First-principles data

LiNbSe3 (R-3c) (at 1 GPa) was studied in r2SCAN meta-GGA, where its change in volume equals -1.482 %.
hexagonal Na$_{3}$Bi (P6$_{3}$/mmc) was studied in r2SCAN meta-GGA, where its volume equals 31 Å³ per atom.
In experiments on AlCu (C2/m), the band gap is 0 eV (metallic, no gap). AlCu (P4/nmm) was studied in optB88-vdW, where its calculated band gap equals 0.0 eV.
Within PET-OMat-S (machine-learned potential), Sn$_{3}$GeO$_{8}$ (Pmmm) is found to have a volume of 12 Å³ per atom.
As₄Cd₂SbV (Pmm2) was studied in PET-OMAD-S+D3(BJ) (machine-learned potential), where its volume equals 25 Å³ per atom.
K$_{2}$AgGaCl$_{6}$ (Fm$\bar{3}$m) (biaxial ε$_{∥}$ = -1.5%, (111) plane) was studied in HSE06@PBE, where its calculated smallest direct gap equals 2.041 eV.
Within PBE+D3(BJ), WMo$_{2}$VS$_{8}$ (Pmm2) (biaxial ε$_{∥}$ = -2.25%, (100) plane) is found to have a volume of 16 Å³ per atom.
Within DFT-LDA, WP$_{2}$ (Cmc2$_{1}$) (ε = +2.4% along [100], all other strain components zero) is found to have a mean distance to the nearest neighbour of 2.267 Å, a shortest distance from W to its first shell of neighbours of 2.479 Å and a longest distance from W to its first shell of neighbours of 2.492 Å.
Within SevenNet-0 (machine-learned potential), Rb$_{3}$AuO$_{2}$ (R$\bar{3}$c) is found to have a formation energy of -1.0 eV per atom.
InGaNSb (P3m1) (+3% biaxial strain in the (0001) plane, other dimensions held) was studied in DFT (PBEsol) (remark: doubtful), where its mean Fermi velocity equals 3.859 10⁵ m/s.
Si2P2O (Cmc21) (+2% biaxial strain in the (001) plane, other dimensions held) was studied in TPSS, where its electron effective mass equals 0.48 electron masses.
NbMoCu$_{6}$ (P$\bar{6}$m2) (pressurized to 4 GPa) was studied in r2SCAN meta-GGA, where its volume equals 13 Å³ per atom.
Within DFT (PBE), InScZnO4 (R3m) is found to have a calculated band gap of 2.0 eV.
Within r2SCAN meta-GGA, SrRuO$_{3}$ (I4/mcm) (ε = +2.4% along [100], all other strain components zero) is found to have a mean distance to the nearest neighbour of 2.118 Å, a shortest distance from Ru to its first shell of neighbours of 1.998 Å and a longest distance from Ru to its first shell of neighbours of 2.005 Å.
In$_{6}$Ga$_{2}$Te$_{7}$S (Amm2) (pressurized to 3 GPa) was studied in r2SCAN meta-GGA, where its lattice constant a equals 6.785 Å, its lattice constant b equals 11.52 Å, its lattice constant c equals 11.52 Å, its density equals 6.466 g/cm³, its mean distance to the nearest neighbour equals 2.809 Å and its shortest distance from In to its first shell of neighbours equals 2.493 Å.
Within r2SCAN meta-GGA, Lu$_{4}$AsPSe$_{3}$ (P$\bar{6}$m2) (same cell size and shape as Y$_{4}$AsPSe$_{3}$) is found to have a mean distance to the nearest neighbour of 2.812 Å and a mean distance from the Lu site to its 6 nearest neighbours of 2.944 Å.
Bi$_{2}$TeSe (P3m1) was studied in DFT-LDA (remark: doubtful: it includes the strain energy of another functional's geometry), where its formation energy equals -0.2 eV per atom.
Si3C2Ge (Imm2) (-1% biaxial strain in the (001) plane) was studied in DFT (PBE), where its volume equals 13 Å³ per atom.
Within SCAN, CsCl-type LiAu (Pm$\bar{3}$m) (remark: doubtful: it includes the strain energy of another functional's geometry) is found to have a formation energy of -0.6 eV per atom.
Within r2SCAN meta-GGA, TaMo$_{3}$C$_{4}$ (Pm$\bar{3}$m) (same cell size and shape as TaTi$_{3}$C$_{4}$) is found to have a bulk modulus of 366 GPa.
CuAu-ordered Ga2PAs (P-4m2) (-0.5% uniaxial strain along [001]) was studied in GFN1-xTB (tight binding), where its energy relative to the unstrained cell equals 0.117 meV/atom and its uniaxial stress, positive in tension equals -0.312 GPa.
Within DFT (PBE), Li2TiMoO6 (R3) (on the lattice of Li2SnMoO6) is found to have a mean distance to the nearest neighbour of 1.880 Å and a mean distance from the Ti site to its 6 nearest neighbours of 2.033 Å.
Within r2SCAN meta-GGA, WIrO$_{4}$ (Pmmm) (remark: doubtful: it includes the strain energy of another functional's geometry) is found to have a formation energy of -1.4 eV per atom.
Within r2SCAN meta-GGA, HfZrO$_{4}$ (P$\bar{4}$m2) (biaxial ε$_{∥}$ = -1.5%, (001) plane) is found to have a lowest optical phonon at the zone centre (negative if imaginary) of 109.1 cm⁻¹.